DFT results

At the r2SCAN meta-GGA level, the cobalt vanadium oxide CoVO4 in Cmmm (biaxial ε∥ = -2%, (100) plane) shows a density of states within about 0.2 eV of the Fermi level of 0.352 states/eV per atom, an energy relative to the unstrained cell of 16.17 meV/atom and a mean in-plane stress, positive in tension of -14.48 GPa.

At the AM05 level, the palladium boride Pd2B in Pnnm (biaxial ε∥ = +2.25%, (001) plane) shows a density of states within about 0.2 eV of the Fermi level of 0.286 states/eV per atom.

At the r2SCAN meta-GGA level, the vanadium nickel germanide VNiGe in P-62m shows a density of states within about 0.2 eV of the Fermi level of 0.508 states/eV per atom, a spin polarisation near the Fermi level of -0.77 %, a largest spin moment on one atom of 1.536 μB and an energy relative to the Pnma structure of -35.00 meV/atom.

According to PET-MAD-S 1.6 (machine-learned potential), the sodium scandium silver chloride NaScAg2Cl6 in R3 (under 6 GPa) has a volume of 20.9 Å³ per atom.